Simulation summary

At the r²SCAN+rVV10 level, 2L-TaNiTe2 shows a normal interface stiffness (K_nn) of 61.9 GPa/nm, an interlayer shear force constant per unit area of 16.8 GPa/nm and a z_min(upper-layer nuclei) − z_max(lower-layer nuclei) of 2.70 angstrom.